DFT results

According to HSE06-D3(BJ)//r2SCAN+rVV10, the etch step (*Si)GeHCl2 → *SiH + GeCl2(g) (GeCl2 leaving) on (111) surface of silicon with every outermost atom terminated by a single hydrogen atom (supercell cross-section 1.15 nm²) (remark: not checked against measurements) has a reaction energy (to the adsorbed products, before desorption) of 0.59 eV.
At the HSE06 on r2SCAN geometries level, an O atom (bonded to 1 In, 1 Ga and 1 Zn; 2.38 Å from the defect) at an O vacancy holding two H (charge 0; as two H on metals; the missing O was bonded to 2 In, 1 Ga and 1 Zn; nearest metals In at 2.1 Å, In at 2.1 Å, Ga at 2.3 Å, Zn at 2.8 Å and Ga at 3.3 Å) in amorphous mixed oxide of indium, gallium and zinc in the atomic proportions 3:1:2 (remark: such values missed their lab check; a learned potential made the glass; includes a lasting rearrangement of the glass) shows an oxygen-17 quadrupolar coupling C_Q of 5.70 MHz.
According to ωB97M-V//ωB97X-D3(BJ), the formation of [IrH2(acac)(CO)2] by gas-phase oxidative addition of H2 to [Ir(acac)(CO)2] (acac: acetylacetonate) (remark: this method missed its lab check on activation energies) has a H(TS) − H(separated reactants) at 298 K on the singlet (S = 0) surface of 94.4 kJ mol⁻¹.
At the r2SCAN+rVV10 level, polar orthorhombic (Pca21) HfO2 with Al on 12.5% of the cation sites and compensating vacancies on 3.12% of the O sites ((001) film at 0% biaxial strain, one quasi-random Hf28Al4O62 cell, single domain, axis 1 the long one and 3 along the polarization as counted from fluorite) (remark: not checked against measurements; a more distorted form of the stress-free polar phase is lower) shows a stiffness coefficient C44 of 85 GPa, a stiffness coefficient C55 of 49 GPa and a stiffness coefficient C66 of 100 GPa.
At the ωB97M-V//r2SCAN+rVV10 level, the reaction Ge2H6(g) + H* → GeH3* + GeH4(g) (exchange with a surface group; the molecule's Ge atom gives one of its own H atoms to the leaving group, and takes the surface's) at a surface Si atom on H-covered Si(001)-2×1, with one Ge atom just under the site (2.36 nm² cell) (remark: not checked against measurements) shows an adsorption energy before reaction (negative if bound) of -0.49 eV, a reaction energy from separated reactants to separated products of -0.16 eV, an energy of the adsorbed products relative to the separated reactants, before desorption of -0.33 eV and a ΔE_des of the gaseous product of 0.18 eV.
At the PBEsol on rescaled r2SCAN geometries level, the Ar–vacancy complex in Rh (elemental rhodium) [Fm-3m, No. 225] (remark: not checked against measurements; the small cell strains the interstitial, raising its energy) shows a log10 of the vacancy concentration per host atom required to trap 50% of the Ar at 100 °C of -100.5, a log10 of the vacancy concentration per host atom required to trap 50% of the Ar at 400 °C of -56.0 and a log10 of the vacancy concentration per host atom required to trap 50% of the Ar at 800 °C of -35.4.
According to r2SCAN+rVV10, the C2H4/amorphous SiO2 adsorption system, dried surface with strained, exposed silicon and 1.4 free OH per nm² (molecular adsorbate, areal density 0.69 nm⁻²) (remark: one small patch, and a learned potential made the glass; the surface is metastable, as it has a lower form; at best metastable, as a reacted form is lower in r2SCAN+rVV10) has a distortion energy of the surface on adsorption of 0.02 eV, a deformation energy of the adsorbate of 0.00 eV, an adsorbate-surface interaction energy relative to the deformed fragments of -0.44 eV, an E_ads,nl (nonlocal dispersion part of the adsorption energy) of -0.21 eV, a zero-point vibrational energy difference upon adsorption of 0.04 eV and a highest normal-mode wavenumber of the adsorbate in the harmonic approximation of 3215 cm⁻¹.
According to r2SCAN+rVV10, the reaction C6H6N* + H2O → aniline + OH* at a full inhibitor layer of aniline (bound by aniline → C6H6N* + ½ H2; 5.4 per nm²) on clean Cu(111) (simulation cell cross-section 1.48 nm²) (remark: the reference surface relaxed to a lower form) has a q_Bader of the reacting N atom at the transition state of -1.21 e, a q_Bader of the reacting O atom at the transition state of -1.21 e and a q_Bader of the reacting H atom at the transition state of 0.58 e.
At the transition-state theory on r2SCAN+rVV10 level, the reaction Si-N + H2O → Si-OH + H-N of one molecule with one Si-N bond in silicon-rich amorphous SiN:H network in which H makes up 13% of the atoms (Si52N56H16 cell) (one representative 1.75 Å bond, attacked Si coordinated by 1 H and 3 N, leaving N by 3 Si at 108° and 125° to that bond) (remark: not checked against measurements; the glass is a bond-switching model; other bonds change too; the attacked bond doesn't fully break; no tunnelling or back reaction) shows a log10 of the pre-exponential factor in s⁻¹ at 900 °C, including the zero-point contribution of 13.4.
According to PBEsol at r2SCAN's lattice, P on N's site next to interstitial H in wurtzite GaN [P63mc] (charge -1, Cs symmetry, local vibrational mode: the 3rd highest of 3) has a harmonic vibrational wavenumber of 1162 cm⁻¹.
At the HSE06 on r2SCAN+rVV10 geometries level, Be-doped tetragonal (P42/nmc) Hf0.5Zr0.5O2 with Be on 6.25% of cation sites and compensating vacancies on 3.12% of O sites (zero stress, one Hf15Zr15Be2O62 special quasirandom structure (SQS)) (remark: the same calculation in r2SCAN+rVV10 missed its lab check) shows an energy referenced to the polar Pca21 structure of -4.8 meV per formula unit.
At the transition-state theory with Eckart tunneling on PW6B95-D3(BJ)//ωB97X-D3(BJ) level, the gas-phase abstraction Ru(cymene)(tmm) + CH3 → Ru(cyclo[C(C(CH3)2)CHCHC(CH3)CHCH])(tmm) + CH4 (cymene: p-cymene, tmm: trimethylenemethane) (remark: not checked against measurements) shows a common logarithm of the high-pressure limiting rate coefficient in cm³ molecule⁻¹ s⁻¹ at 100 °C of -16.1, a common logarithm of the high-pressure limiting rate coefficient in cm³ molecule⁻¹ s⁻¹ at 200 °C of -15.6, a common logarithm of the high-pressure limiting rate coefficient in cm³ molecule⁻¹ s⁻¹ at 300 °C of -15.2 and a common logarithm of the high-pressure limiting rate coefficient in cm³ molecule⁻¹ s⁻¹ at 400 °C of -14.8.